Formula	Case	Theory	Remark	O–O bond distance [Å]	ω_max of the defect (harmonic, host fixed) [cm^-1]	⟨q_Bader⟩ of those O atoms [e]
interstitial O in amorphous InGaZnO4 (cooled at 3 K/ps)	charge 0, as a peroxide ion, with O bonded to Ga at 2.01 Å, In at 2.19 Å, In at 2.30 Å, and O bonded to Zn at 1.96 Å, In at 2.42 Å	r2SCAN meta-GGA	a learned potential made the glass	1.465	870	-0.72